{"compound": "amorphous form of InGaZnO₄", "system": "O atom (bonded to 2 Ga and 1 Zn; 3.30 Å from the defect) at interstitial H (charge +1; as a hydroxyl; nearest metals Zn at 2.2 Å, Zn at 2.4 Å, In at 2.5 Å, Ga at 2.7 Å and Ga at 2.8 Å)", "method": "DFT (r2SCAN)", "remark": "not checked against measurements; a learned potential made the glass; without the cell's charged background, about 0.2 eV higher per unit of positive charge; with the core hole its sign may differ", "initial-state oxygen 1s core-electron binding energy minus its mean value in the film without defects [eV]": 0.64, "O 1s BE shift (initial state only, same atom, defective minus pristine) [eV]": 0.55}